DFT results

r2SCAN+rVV10 run on SrCaMo2O8 [I-4], 1 + 1 superlattice (remark: doubtful: it includes the strain energy of another functional's geometry) finished: heat of formation = -2.8 eV atom⁻¹
DFT (r2SCAN) run on rhombohedral trinickel carbide finished: heat of formation = 0.0 eV atom⁻¹ [experimental value: Ni3C (hexagonal, R-3c): formation enthalpy = 36 kJ/mol (298 K)]
DFT (r2SCAN) run on IrNi3 [Imm2] finished: heat of formation = 0.0 eV atom⁻¹
DFT (PBEsol) run on Ge4N4SO [Cm] (remark: doubtful: two programs disagree under PBEsol) finished: heat of formation = -0.4 eV atom⁻¹